When WV3S2Se6 [P3m1] is calculated with LDA, the density of states within about 0.4 eV of the Fermi level is 0.577 states/eV per atom, the spin polarisation near the Fermi level is -4.71 % and the largest spin moment on one atom is 0.471 μB.